DFT results

Formula, System, Functional, Remark, Isotropic component of the ⁹¹Zr hyperfine tensor [MHz]
m-zirconium(IV) oxide, "complex of a Hf atom occupying a Zr lattice site and a F atom occupying an O lattice site (Hf_Zr–F_O), charge 0, spin 1/2, on the O site with 3 Zr at a mean 2.09 Å, about C1 symmetry, nucleus: Zr with 6 O at 2.12 to 2.26 Å and 1 F at 2.23 Å, with the most spin", DD-PBE0 on HSE06 geometries, "hardly checked against measurements for such a metal; much of the isotropic part may be the PAW potential's error; the isotropic part is numerically unsure by about 3 MHz; the orbital term is left out, and may be large; the isotropic part lacks core polarization", 82.5